DFT results

PBEsol gives AlGa2PAs2 [P3m1, No. 156] an elastic modulus C33 of 150.6 GPa, an elastic modulus C44 of 39.08 GPa, a polycrystalline Poisson's ratio ν (Hill average) of 0.253, an empirically predicted hardness HV of 6.716 GPa, a longitudinal wave speed cL in a polycrystal of 5.541 km/s and a vt (polycrystal) of 3.184 km/s.

r²SCAN predicts that cadmoselite (CdSe) has an elastic modulus C33 of 81.49 GPa, an elastic modulus C44 of 12.85 GPa, a polycrystalline Poisson's ratio ν (Hill average) of 0.368, a longitudinal wave speed cL in a polycrystal of 3.597 km/s, a vt (polycrystal) of 1.643 km/s and an elastic-constant Debye temperature TD of 179.8 K. In the lab, it shows a C33 of 83.6 GPa (hexagonal, single crystal, constant electric field), a C44 of 13 GPa (hexagonal, 298 K, ultrasound), a Poisson's ratio of 0.37, a longitudinal speed of sound of 3.63 km/s, a transverse speed of sound of 1.54 km/s (300 K) and a Debye temperature of 180 K.

PBEsol predicts that NbTa2P3 [P-3m1, No. 164] has an elastic modulus C33 of 251.9 GPa, an elastic modulus C44 of 148.1 GPa, a polycrystalline Poisson's ratio ν (Hill average) of 0.308, a longitudinal wave speed cL in a polycrystal of 5.646 km/s, a vt (polycrystal) of 2.972 km/s and an elastic-constant Debye temperature TD of 394.4 K.

PBEsol predicts that Sc2GaN3 [I4/mmm] has an elastic modulus C33 of 366.3 GPa, an elastic modulus C44 of 155.4 GPa, a polycrystalline Poisson's ratio ν (Hill average) of 0.220, a longitudinal wave speed cL in a polycrystal of 8.792 km/s, a vt (polycrystal) of 5.268 km/s and an elastic-constant Debye temperature TD of 787.1 K.

rev-vdW-DF2 predicts that hexagonal CdTe has an elastic modulus C33 of 65.57 GPa, an elastic modulus C44 of 9.97 GPa, a polycrystalline Poisson's ratio ν (Hill average) of 0.354, a longitudinal wave speed cL in a polycrystal of 3.093 km/s, a vt (polycrystal) of 1.468 km/s and an elastic-constant Debye temperature TD of 149.8 K. In the lab, CdTe (F-43m) shows a longitudinal speed of sound of 3.08 km/s and a Debye temperature of 158 K. In the lab, CdTe (zincblende, F-43m) shows a Poisson's ratio of 0.41 and a transverse speed of sound of 1.7 km/s (300 K).

rev-vdW-DF2 predicts that BaBrI [P3m1, No. 156] has an elastic modulus C33 of 10.64 GPa and an elastic modulus C44 of 5.37 GPa.

PBE predicts that 6H-ZnS [P6_3mc, No. 186] (P63mc configuration 2 prior to optimization) has an elastic modulus C33 of 133.8 GPa, an elastic modulus C44 of 28.53 GPa and an energy relative to wurtzite of -1.89 meV/atom.

PBEsol+D3(BJ)+SOC gives Al2AsSb [P-4m2, No. 115] (cell parameters taken from Ga2AsSb) an elastic modulus C33 of 99.05 GPa, an elastic modulus C44 of 43.33 GPa, a polycrystalline Poisson's ratio ν (Hill average) of 0.295, a longitudinal wave speed cL in a polycrystal of 5.232 km/s, a vt (polycrystal) of 2.821 km/s and an elastic-constant Debye temperature TD of 321.7 K.

PBEsol predicts that InRbH4 [I-4m2, No. 119] has an elastic modulus C33 of 15.69 GPa and an elastic modulus C44 of 0.71 GPa.

PBE predicts that InAlP2 [P-4m2] has an elastic modulus C33 of 103.5 GPa, an elastic modulus C44 of 49.57 GPa, a polycrystalline Poisson's ratio ν (Hill average) of 0.272, an empirically predicted hardness HV of 5.786 GPa, a longitudinal wave speed cL in a polycrystal of 5.820 km/s and a vt (polycrystal) of 3.257 km/s.

vdW-DF-cx gives Ga3InTe2Se2 [P3m1, No. 156] an elastic modulus C33 of 30.62 GPa and an elastic modulus C44 of 7.21 GPa.

PBEsol predicts that KAgO [I4/mmm] has an elastic modulus C33 of 57.71 GPa, an elastic modulus C44 of 8.78 GPa, a polycrystalline Poisson's ratio ν (Hill average) of 0.311, a longitudinal wave speed cL in a polycrystal of 3.505 km/s, a vt (polycrystal) of 1.836 km/s and an elastic-constant Debye temperature TD of 219.5 K.

PBE predicts that CaCd2As2 [P-3m1] (on the lattice of CaCd2P2) has an elastic modulus C33 of 102.7 GPa, an elastic modulus C44 of 33.72 GPa, a polycrystalline Poisson's ratio ν (Hill average) of 0.292, a longitudinal wave speed cL in a polycrystal of 4.406 km/s, a vt (polycrystal) of 2.389 km/s and an elastic-constant Debye temperature TD of 279.9 K.

PBEsol predicts that ScBN2 [P4/mmm, No. 123] has an elastic modulus C33 of 362.4 GPa, an elastic modulus C44 of 113.2 GPa, a polycrystalline Poisson's ratio ν (Hill average) of 0.247, a longitudinal wave speed cL in a polycrystal of 10.19 km/s, a vt (polycrystal) of 5.907 km/s and an elastic-constant Debye temperature TD of 934.0 K.

r²SCAN gives InScO3 [R3c, No. 161] an elastic modulus C33 of 244.6 GPa and an elastic modulus C44 of 76.87 GPa.

PBE gives Pb7Sn2Si [R3m, No. 160] an elastic modulus C33 of 52.02 GPa, an elastic modulus C44 of 11.76 GPa, a polycrystalline Poisson's ratio ν (Hill average) of 0.310, a longitudinal wave speed cL in a polycrystal of 2.554 km/s, a vt (polycrystal) of 1.341 km/s and an elastic-constant Debye temperature TD of 130.3 K.

PBEsol predicts that SiGe [P3m1, No. 156] has an elastic modulus C33 of 181.2 GPa and an elastic modulus C44 of 46.48 GPa.

rev-vdW-DF2 gives ZrSSe [P3m1] an elastic modulus C33 of 39.98 GPa and an elastic modulus C44 of 11.22 GPa.

PBE predicts that RbNaTa2O6 [P4/mmm] has an elastic modulus C33 of 414.1 GPa, an elastic modulus C44 of 68.77 GPa, a polycrystalline Poisson's ratio ν (Hill average) of 0.265, a longitudinal wave speed cL in a polycrystal of 6.753 km/s, a vt (polycrystal) of 3.820 km/s and an elastic-constant Debye temperature TD of 537.5 K.

revTPSS gives GeSi3 [P-4m2] an elastic modulus C33 of 145.9 GPa, an elastic modulus C44 of 71.44 GPa, a polycrystalline Poisson's ratio ν (Hill average) of 0.224, an empirically predicted hardness HV of 8.935 GPa, a longitudinal wave speed cL in a polycrystal of 7.287 km/s and a vt (polycrystal) of 4.346 km/s.

PBEsol predicts that HfNbB4 [P6/mmm] has an elastic modulus C33 of 480.3 GPa, an elastic modulus C44 of 262.4 GPa, a polycrystalline Poisson's ratio ν (Hill average) of 0.169, a longitudinal wave speed cL in a polycrystal of 8.052 km/s, a vt (polycrystal) of 5.083 km/s and an elastic-constant Debye temperature TD of 789.2 K.

PBEsol gives AlGaN2 [P3m1, No. 156] an elastic modulus C33 of 377.6 GPa, an elastic modulus C44 of 99.17 GPa, a polycrystalline Poisson's ratio ν (Hill average) of 0.257, an empirically predicted hardness HV of 17.11 GPa, a longitudinal wave speed cL in a polycrystal of 8.551 km/s and a vt (polycrystal) of 4.888 km/s.

PBE+D3(BJ) gives wurtzite ZnSe an elastic modulus C33 of 116.2 GPa, an elastic modulus C44 of 23.09 GPa, a polycrystalline Poisson's ratio ν (Hill average) of 0.324, a longitudinal wave speed cL in a polycrystal of 4.334 km/s, a vt (polycrystal) of 2.211 km/s and an elastic-constant Debye temperature TD of 258.2 K. Measurements on ZnSe (F-43m) find a Poisson's ratio of 0.28 (polycrystal, CVD), a longitudinal speed of sound of 4.37 km/s, a transverse speed of sound of 2.46 km/s and a Debye temperature of 271.7 K (calorimetric, extrapolated to 0 K).

PBEsol gives 2H-SiC [P6_3mc, No. 186] (wurtzite starting geometry) an elastic modulus C33 of 544.5 GPa, an elastic modulus C44 of 148.8 GPa, a polycrystalline Poisson's ratio ν (Hill average) of 0.178, an empirically predicted hardness HV of 27.64 GPa, a longitudinal wave speed cL in a polycrystal of 12.09 km/s and a vt (polycrystal) of 7.560 km/s. In the lab, SiC (phase not stated) shows a Poisson's ratio of 0.16 (engineering ceramic), a Vickers hardness of 2400 kgf/mm², or 23.54 GPa (ceramic, 97% dense), a longitudinal speed of sound of 11400 m/s (ceramic, sintered plate, average of nine points, ultrasonic pulse-echo) and a transverse speed of sound of 7.43 km/s (ultrasonic).

PBEsol predicts that NbSiP [P4/nmm, No. 129] (cell parameters taken from NbSiAs) has an elastic modulus C33 of 312.1 GPa, an elastic modulus C44 of 37.73 GPa, a polycrystalline Poisson's ratio ν (Hill average) of 0.267, a longitudinal wave speed cL in a polycrystal of 6.641 km/s, a vt (polycrystal) of 3.742 km/s and an elastic-constant Debye temperature TD of 493.4 K.

r²SCAN predicts that ZnHgSSe [P3m1, No. 156] has an elastic modulus C33 of 113.8 GPa, an elastic modulus C44 of 16.91 GPa, a polycrystalline Poisson's ratio ν (Hill average) of 0.348, a longitudinal wave speed cL in a polycrystal of 3.704 km/s, a vt (polycrystal) of 1.786 km/s and an elastic-constant Debye temperature TD of 206.1 K.

optB88-vdW predicts that rhombohedral AlF3 has an elastic modulus C33 of 182.6 GPa, an elastic modulus C44 of 88.54 GPa, a polycrystalline Poisson's ratio ν (Hill average) of 0.000, a longitudinal wave speed cL in a polycrystal of 6.391 km/s, a vt (polycrystal) of 4.519 km/s and an elastic-constant Debye temperature TD of 661.9 K.

PBE gives RbCsCl2 [R-3m, No. 166] an elastic modulus C33 of 19.50 GPa, an elastic modulus C44 of 9.59 GPa, a polycrystalline Poisson's ratio ν (Hill average) of 0.280, a longitudinal wave speed cL in a polycrystal of 2.752 km/s, a vt (polycrystal) of 1.522 km/s and an elastic-constant Debye temperature TD of 146.6 K.

PBE gives Ga2Pd2Sr [I4/mmm, No. 139] an elastic modulus C33 of 77.40 GPa, an elastic modulus C44 of 26.21 GPa, a polycrystalline Poisson's ratio ν (Hill average) of 0.400, a longitudinal wave speed cL in a polycrystal of 3.409 km/s, a vt (polycrystal) of 1.395 km/s and an elastic-constant Debye temperature TD of 170.9 K.

PBEsol gives C3Si [P-4m2, No. 115] an elastic modulus C33 of 680.8 GPa and an elastic modulus C44 of 308.8 GPa.

PBEsol predicts that α-BeO has an elastic modulus C33 of 474.2 GPa and an elastic modulus C44 of 137.0 GPa. In the lab, BeO (P63mc) shows a C33 of 494 GPa (bromellite, 298 K) and a C44 of 147.7 GPa (bromellite, single crystal).

PBEsol gives CaSrNCl [R3m, No. 160] an elastic modulus C33 of 104.2 GPa and an elastic modulus C44 of 32.64 GPa.